{"formula": "gas-phase protolysis Pt(acac)2 + HCl → Pt(acac)Cl + Hacac", "case": "Hacac: acetylacetone (enol), acac: acetylacetonate", "xc": "r2SCAN-D4//ωB97X-D3(BJ)", "remark": "the same calculation in ωB97M-V missed its lab check on activation energies; the saddle lies below the separated products", "activation enthalpy at 298 K (from separated reactants, singlet path) [kJ/mol]": 96.9}
{"formula": "gas-phase reaction Si(CH3)3(N(C(CH3)(NCH3))(CH3)) → CH3NC(CH3)NCH2 + SiH(CH3)3", "xc": "r2SCAN-D4//PBE0-D3(BJ)", "remark": "the same calculation in ωB97M-V missed its lab check on main-group barriers", "activation enthalpy at 298 K (one step) [kJ/mol]": 290.6}
{"formula": "gas-phase ligand exchange between SiH2Cl2 and BH3 to form SiH3Cl and BH2Cl", "xc": "r2SCAN-D4//ωB97X-D3(BJ)", "remark": "not checked against measurements", "activation enthalpy at 298 K (from separated reactants, singlet path) [kJ/mol]": 25.8}
{"formula": "gas-phase reaction Sc(tBu)3 → ScH(tBu)2 + Me2C=CH2", "xc": "CCSD(T)//PBE0-D3(BJ)", "remark": "not checked against measurements; the saddle lies below the separated products", "activation enthalpy at 298 K (one step) [kJ/mol]": 68.7}